Compound; Case; Method; Remark; Result
pair of neutral Tc and Pb atoms in vacuum; energies in the center-of-mass system, collision at zero impact parameter, lowest state found; scalar-relativistic MP2; not checked against measurements; "r_min at 300 eV 0.996 Å; r_min at 1000 eV 0.748 Å; r_min at 3000 eV 0.548 Å"
pair of neutral Mg and S atoms in vacuum; energies in the center-of-mass system, collision at zero impact parameter, lowest state found; scalar-relativistic PBE0; not checked against measurements; "r_min at 1 eV 1.673 Å; r_min at 3 eV 1.585 Å; r_min at 10 eV 1.399 Å; r_min at 30 eV 1.136 Å; r_min at 100 eV 0.825 Å; r_min at 300 eV 0.601 Å"
an isolated pair of neutral Ba atoms; lowest electronic state found, head-on collision, by centre-of-mass energy; scalar-relativistic PBE0; not checked against measurements; "r_min at 1 eV 2.705 Å; r_min at 3 eV 2.410 Å; r_min at 10 eV 2.075 Å; r_min at 30 eV 1.749 Å; r_min at 100 eV 1.380 Å; r_min at 300 eV 1.043 Å"
pair of neutral P and Cs atoms in vacuum; energies in the center-of-mass system, collision at zero impact parameter, lowest state found; scalar-relativistic r²SCAN; not checked against measurements; "r_min at 1000 eV 0.577 Å; r_min at 3000 eV 0.3864 Å"
pair of neutral Xe and Tl atoms in vacuum; energies in the center-of-mass system, collision at zero impact parameter, lowest state found; scalar-relativistic ωB97M-V; "not checked against measurements; lacks spin-orbit coupling, which matters here"; "r_min at 1 eV 2.682 Å; r_min at 3 eV 2.363 Å; r_min at 10 eV 1.992 Å; r_min at 30 eV 1.660 Å; r_min at 100 eV 1.325 Å"
pair of neutral Rh and Os atoms in vacuum; energies in the center-of-mass system, collision at zero impact parameter, lowest state found; scalar-relativistic MP2; "not checked against measurements; lacks spin-orbit coupling, which matters here"; "r_min at 30 eV 1.384 Å; r_min at 100 eV 1.169 Å"
pair of neutral Se and Ta atoms in vacuum; energies in the center-of-mass system, collision at zero impact parameter, lowest state found; scalar-relativistic Hartree-Fock; "not checked against measurements; lacks spin-orbit coupling, which matters here"; "r_min at 1 eV 1.876 Å; r_min at 3 eV 1.808 Å; r_min at 10 eV 1.652 Å; r_min at 30 eV 1.439 Å; r_min at 100 eV 1.158 Å; r_min at 300 eV 0.908 Å"
pair of neutral C and Ga atoms in vacuum; energies in the center-of-mass system, collision at zero impact parameter, lowest state found; scalar-relativistic r²SCAN; not checked against measurements; "r_min at 1 eV 1.427 Å; r_min at 3 eV 1.349 Å; r_min at 10 eV 1.194 Å; r_min at 30 eV 0.990 Å; r_min at 100 eV 0.738 Å; r_min at 300 eV 0.540 Å"
an isolated pair of neutral Si and Cd atoms; lowest electronic state found, head-on collision, by centre-of-mass energy; scalar-relativistic MP2; not checked against measurements; "r_min at 1000 eV 0.539 Å; r_min at 3000 eV 0.3667 Å"
an isolated pair of neutral B and Cr atoms; lowest electronic state found, head-on collision, by centre-of-mass energy; scalar-relativistic CCSD(T); not checked against measurements; "r_min at 1000 eV 0.310 Å; r_min at 3000 eV 0.1877 Å"
pair of neutral Cs and Au atoms in vacuum; energies in the center-of-mass system, collision at zero impact parameter, lowest state found; scalar-relativistic PBE0; not checked against measurements; "r_min at 1 eV 2.134 Å; r_min at 3 eV 2.018 Å; r_min at 10 eV 1.807 Å; r_min at 30 eV 1.566 Å; r_min at 100 eV 1.285 Å; r_min at 300 eV 1.038 Å"
an isolated pair of neutral Fe and Tl atoms; lowest electronic state found, head-on collision, by centre-of-mass energy; scalar-relativistic MP2; "not checked against measurements; less sure, as one determinant describes the pair poorly"; r_min at 300 eV 0.889 Å
pair of neutral P and Ar atoms in vacuum; energies in the center-of-mass system, collision at zero impact parameter, lowest state found; scalar-relativistic LDA; not checked against measurements; "r_min at 1000 eV 0.4325 Å; r_min at 3000 eV 0.2691 Å"
pair of neutral Xe and Cs atoms in vacuum; energies in the center-of-mass system, collision at zero impact parameter, lowest state found; scalar-relativistic r²SCAN; not checked against measurements; "r_min at 1 eV 2.958 Å; r_min at 3 eV 2.596 Å; r_min at 10 eV 2.184 Å; r_min at 30 eV 1.803 Å; r_min at 100 eV 1.384 Å; r_min at 300 eV 1.049 Å"
pair of neutral B and Y atoms in vacuum; energies in the center-of-mass system, collision at zero impact parameter, lowest state found; scalar-relativistic r²SCAN; not checked against measurements; "r_min at 1 eV 1.585 Å; r_min at 3 eV 1.470 Å; r_min at 10 eV 1.263 Å; r_min at 30 eV 1.044 Å; r_min at 100 eV 0.802 Å; r_min at 300 eV 0.575 Å"
pair of neutral Te and W atoms in vacuum; energies in the center-of-mass system, collision at zero impact parameter, lowest state found; scalar-relativistic CCSD(T); "not checked against measurements; lacks spin-orbit coupling, which matters here; less sure, as one determinant describes the pair poorly"; "r_min at 1 eV 1.959 Å; r_min at 3 eV 1.892 Å"
pair of neutral He and Se atoms in vacuum; energies in the center-of-mass system, collision at zero impact parameter, lowest state found; scalar-relativistic MP2; not checked against measurements; "r_min at 1000 eV 0.2336 Å; r_min at 3000 eV 0.1336 Å"
pair of neutral C and Si atoms in vacuum; energies in the center-of-mass system, collision at zero impact parameter, lowest state found; scalar-relativistic PBE0; not checked against measurements; "r_min at 1 eV 1.290 Å; r_min at 3 eV 1.236 Å; r_min at 10 eV 1.114 Å; r_min at 30 eV 0.930 Å; r_min at 100 eV 0.667 Å; r_min at 300 eV 0.4644 Å"
pair of neutral Li and N atoms in vacuum; energies in the center-of-mass system, collision at zero impact parameter, lowest state found; scalar-relativistic Hartree-Fock; not checked against measurements; "r_min at 1000 eV 0.1463 Å; r_min at 3000 eV 0.0684 Å"
pair of neutral C and Cl atoms in vacuum; energies in the center-of-mass system, collision at zero impact parameter, lowest state found; scalar-relativistic PBE0; not checked against measurements; "r_min at 1 eV 1.228 Å; r_min at 3 eV 1.183 Å; r_min at 10 eV 1.082 Å; r_min at 30 eV 0.935 Å; r_min at 100 eV 0.727 Å; r_min at 300 eV 0.4946 Å"
pair of neutral Sr and Ir atoms in vacuum; energies in the center-of-mass system, collision at zero impact parameter, lowest state found; scalar-relativistic r²SCAN; "not checked against measurements; lacks spin-orbit coupling, which matters here"; "r_min at 1 eV 1.806 Å; r_min at 3 eV 1.731 Å; r_min at 10 eV 1.593 Å; r_min at 30 eV 1.410 Å; r_min at 100 eV 1.171 Å"
pair of neutral F and Zr atoms in vacuum; energies in the center-of-mass system, collision at zero impact parameter, lowest state found; scalar-relativistic LDA; not checked against measurements; "r_min at 1 eV 1.341 Å; r_min at 3 eV 1.306 Å; r_min at 10 eV 1.215 Å; r_min at 30 eV 1.062 Å; r_min at 100 eV 0.850 Å; r_min at 300 eV 0.658 Å"
pair of neutral Ne and Au atoms in vacuum; energies in the center-of-mass system, collision at zero impact parameter, lowest state found; scalar-relativistic ωB97M-V; not checked against measurements; "r_min at 1000 eV 0.529 Å; r_min at 3000 eV 0.3612 Å"
pair of neutral S and I atoms in vacuum; energies in the center-of-mass system, collision at zero impact parameter, lowest state found; scalar-relativistic r²SCAN; not checked against measurements; "r_min at 1 eV 1.847 Å; r_min at 3 eV 1.770 Å; r_min at 10 eV 1.614 Å; r_min at 30 eV 1.403 Å; r_min at 100 eV 1.113 Å; r_min at 300 eV 0.833 Å"